First-principles data

Hf3CoPt2Ge3 [Amm2] was studied in r2SCAN, where its average distance from Co to its 12 nearest neighbors equals 2.798 angstrom.